Computed values

compound, symmetry, case, theory, remark, result
Ta4W5, P-3m1, -, MACE-MPA-0 (machine-learned potential), -, G_H 110.9 GPa; Hill-averaged Young's modulus 297.5 GPa; elastic stiffness coefficient c11 452.3 GPa; elastic stiffness coefficient c12 235.1 GPa; elastic stiffness coefficient c13 247.2 GPa; elastic stiffness coefficient c33 443.9 GPa
CdSiPAs, I212121, -, PET-OMAD-S (machine-learned potential), -, volume 22.2 A^3/atom
Ga3AlPAs3, Pmm2, (001)-plane biaxial strain: -1.5%, r2SCAN, -, distance from gallium to the furthest atom in its first coordination sphere 2.433 Å; lattice strain Δd/d_0 of the (001) planes 1.315 %
Ta3NbCo4Ge4, P-43m, -, HSE06, -, min. optical phonon freq. at Γ (imag. as negative) 119.9 cm-1
B5N2PAs2, Cm, -, HISS+SOC, -, theoretical bandgap 1.79 eV
BaCaIrGa, R3m, -, PET-OMAD-S (machine-learned potential), -, volume 31.3 A^3/atom
Ga3Al2BAs6, P3m1, (0001)-plane biaxial strain: +1.6%, LDA, -, volume 21.4 A^3/atom
Au2BrI, P-421m, under 0.5 GPa, HSE06+D3(BJ), -, theoretical lowest direct band-gap energy E_dir 2.633 eV
magnesium carbodiimide, R-3m, strained +2.25% in shear between [11-20] and [1-100], r2SCAN, -, min. optical phonon freq. at Γ (imag. as negative) 255.5 cm-1; ⟨ε_∞⟩ 3.209; n_∞ (orientational average) 1.791
Pd2In, Fd-3m, -, TPSS, -, DOS within ~0.2 eV of E_F 0.716 states/eV per atom
β-cristobalite SiO2, I-42d, "+4.5% biaxial strain in the (110) plane, other dimensions held", HSE06, doubtful, min. optical phonon freq. at Γ (imag. as negative) 75.95 cm-1
HfNb2CN2, Immm, -, HSE06, -, theoretical bandgap 0.00 eV
NbCoGa2, P4/mmm, uniaxially strained by -3% along [100], HSE06, -, min. optical phonon freq. at Γ (imag. as negative) 114.7 cm-1
Na2Li2HfO4, C2/m, -, PBEsol, -, effective mass of electrons 0.55 m₀
TaW4, R-3m, (11-20)-plane biaxial strain: +2%, r2SCAN, -, volume 16.6 A^3/atom
PbNb2O6, C2/m, -, PBEsol+U, -, theoretical bandgap 2.28 eV
ZnTiF6, R-3, -, r²SCAN+D3(BJ)-ATM, -, theoretical bandgap 4.59 eV
CsRb4I2Cl3, Immm, -, HSE06, -, "highest zone-center phonon frequency of the computed cell 130.5 cm-1; energy of mixing ΔE_mix (reference states: CsRb4I5 and CsRb4Cl5, both in space group Immm) 28.94 meV atom⁻¹"
CaLaZnSbO6, Cm, -, r2SCAN, -, min. optical phonon freq. at Γ (imag. as negative) 83.52 cm-1; ⟨ε_∞⟩ 4.210; n_∞ (orientational average) 2.052
InClBr2, Cm, -, MACE-MPA-0+D3(BJ) (machine-learned potential), -, formation enthalpy -1.21 eV atom⁻¹
Li3CuCl4, I-42m, -, PBEsol, -, elastic stiffness coefficient c33 37.32 GPa; elastic stiffness coefficient c44 13.03 GPa; isotropic Poisson ratio (VRH) 0.370; polycrystalline longitudinal elastic wave velocity v_l 4.213 km s⁻¹; polycrystalline transverse sound velocity 1.914 km s⁻¹; θ_D^el 238.0 K
Fe2CoNiPd4P4, I-42m, strained +6.75% in shear between [100] and [001], MACE-MPA-0 (machine-learned potential), without LO-TO splitting, highest-frequency Γ mode without LO–TO splitting 394 cm-1
Sr3AsBr3, Pm-3m, -, PBEsol, without LO-TO splitting, highest-frequency Γ mode without LO–TO splitting 151 cm-1
LiRhS2, P-3m1, -, PBEsol, -, directionally averaged hole effective mass (harmonic mean) 1.141 m₀; G_H 41.55 GPa; Hill-averaged Young's modulus 105.5 GPa; elastic stiffness coefficient c11 177.1 GPa; elastic stiffness coefficient c12 63.41 GPa
BiInO3, Pna21, -, SCAN+rVV10, doubtful: it includes the strain energy of another functional's geometry, formation enthalpy -1.55 eV atom⁻¹
Cd2SeO, Cm, -, r2SCAN, -, θ_D^el 168.3 K
HIrS2, R3m, -, MACE-MPA-0 (machine-learned potential), doubtful: it relaxed to a cell whose proportions differ from the given one's by over 8%, elastic stiffness coefficient c44 2.89 GPa; isotropic Poisson ratio (VRH) 0.315
Hf2RuTiO8, Cmmm, lattice parameters set to Hf2ZrTiO8 values, N12, -, magnetic moment per atom 0.17 μ_B/atom
Li2LuO6I, R-3, under 8 GPa, LDA, -, ⟨ε_∞⟩ 3.783; n_∞ (orientational average) 1.945; extraordinary minus ordinary refractive index 0.039
FrCsAgAlCl6, F-43m, -, PBEsol+SOC, -, volume 26.0 A^3/atom
Rb2I2BrCl3, R3m, -, r2SCAN, -, volume 35.0 A^3/atom
RbCdAs, P4/nmm, -, PBEsol, -, K_0 26 GPa